compound; space group; theory; result; experimental value
orthorhombic CoLiP3O9; P212121, no. 19; r2SCAN+U; "density 3.26 g/cm³; energy above competing phases -11 meV/atom"; -
rhombohedral Ni3Zr; R-3m, no. 166; GGA-PBE; "density 8.42 g/cm³; energy above competing phases 7 meV/atom; cohesive energy 5.59 eV/atom; states at Fermi level 0.29 per eV per atom"; Ni3Zr (P63/mmc): density = 8.3 g/cm³
orthorhombic Mn2WB2; Amm2, no. 38; r²SCAN; "density 10.32 g/cm³; energy above competing phases 78 meV/atom; cohesive energy 5.69 eV/atom; states at Fermi level 0.36 per eV per atom"; -
double perovskite YBa2SbO6; -; r²SCAN; "density 6.44 g/cm³; energy above competing phases -110 meV/atom; cohesive energy 5.73 eV/atom"; -
hexagonal TiRbCl3; P63/mmc, no. 194; r²SCAN; "density 3.00 g/cm³; energy above competing phases -39 meV/atom; cohesive energy 3.90 eV/atom"; -
rhombohedral PtPd6Fe6; R-3, no. 148; GGA-PBE; "density 10.61 g/cm³; energy above competing phases 58 meV/atom; cohesive energy 4.45 eV/atom; states at Fermi level 0.77 per eV per atom"; -
alpha-MgH2; P42/mnm; r²SCAN; "density 1.45 g/cm³; energy above competing phases -265 meV/atom; cohesive energy 2.39 eV/atom"; density = 1.45 g/cm³ (tetragonal, 298 K), cohesive energy = 2.27 eV per atom
hexagonal Ta2TiB6; P6/mmm, no. 191; GGA-PBE; "density 9.74 g/cm³; energy above competing phases 1 meV/atom; cohesive energy 7.37 eV/atom; states at Fermi level 0.25 per eV per atom"; -